Q: What does r²SCAN give for Fe3CoB4 in Pm?
A: The crystal density is 7.03 g cm⁻³, the E_compound − E_competing phases is 30 meV per atom, the cohesive energy E_c is 5.68 eV/atom and the density of states at the Fermi level is 0.41 per eV per atom.

Task: estimate the Boltzmann equation in the hybrid HSE06 result for germanium monoxide in P212121.
Answer: off-diagonal fraction κ_OD/κ_L at 300 K from phonon Boltzmann transport at the HSE06 level 8.87 %, max-to-min anisotropy ratio of the phonon thermal conductivity at 300 K from HSE06 BTE calculations 1.07, κ_L along the lowest-κ_L direction (HSE06, 300 K) 2.67 W m-1 K-1, average phonon broadening relative to mode frequency at 300 K from the BTE with the HSE06 hybrid functional 2.73 % and orientationally averaged κ_ph at T = 300 K from the BTE with HSE06 force constants 2.75 W m-1 K-1

Task: estimate the r²SCAN result for MgNi2O3 in Immm.
Answer: maximum on-site magnetic moment 1.59 Bohr magnetons, μ_0M 0.00 T and min(E_non-FM) − E_FM -121 meV per magnetic atom

Q: What does r2SCAN, of the electrons alone, at long wavelengths give for wurtzite-stannite copper zinc silicon sulfide?
A: The refractive index anisotropy (Δn) is 0.095 and the refractive index (RI) is 2.587.